Q: What does r²SCAN give for an O atom (bonded to 2 Ga and 1 Zn; 2.94 Å from the defect) at interstitial H (charge -1; as a hydroxyl; nearest metals Ga at 2.3 Å, Ga at 2.6 Å, In at 2.9 Å, Ga at 2.9 Å and Zn at 3.0 Å) in non-crystalline InGaZnO$_{4}$ formed by cooling at 270 kelvin per picosecond (remark: such values missed their lab check; a learned potential made the glass; metals trap two of the electrons, and in HSE06 such forms are almost never as stable as charge +1; includes a lasting rearrangement of the glass)?
A: The quadrupole coupling C_Q of ¹⁷O is -4.09 MHz and the field-gradient asymmetry η is 0.70.